Calculated properties

- RhSi (space group P2₁/c), (010) surface, 9.2 Å film: RPBE density of states within about 0.4 eV of the Fermi energy 0.333 states/eV per atom